At the PBEsol level, Ba2Zn2SiIn in P-6m2 shows a formation energy of -0.32 eV/atom.
At the PET-OMat-S (machine-learned potential) level, Fe2CoMn3 in P2/m (remark: not the ground state) shows a formation energy of 0.00 eV/atom.
According to PBEsol, In2Al2PSb3 in R3m has a formation energy of -0.10 eV/atom.
At the PBEsol level, Ag5Mg in R32 shows a formation energy of -0.11 eV/atom.